| crystal | case | functional | remark | ω_max(Γ) [cm^-1] |
|---|---|---|---|---|
| SnSe2 | isolated sheet, in-plane strain: +1.5%, biaxial | PET-OMAD-S (machine-learned potential) | without LO-TO splitting | 249 |